Calculated properties

compound  symmetry  system  theory  remark  highest slope of formation energy vs. tensile strain among defect orientations, uniaxial stress along [100] [meV/%]
L12 Al3Sc  Pm-3m  Co on Al's site  RPBE  not checked against measurements  31